Computed values

oxygen vacancy (V_O) close to the interface between amorphous Hf0.5Zr0.5O2 and amorphous SiO2, distance to interface 1 = 0.3 Å, in a-Hf0.5Zr0.5O2, nearest neighbors 1 × Si, 1 × Zr / TASK (remark: one site in one model; shallow levels aren't counted; a lower structure may be missing) / stable charge state q at E_F = E_V (amorphous Hf0.5Zr0.5O2) 2 e / equilibrium defect charge in the n-type limit, E_F = E_C of amorphous Hf0.5Zr0.5O2 0.00 e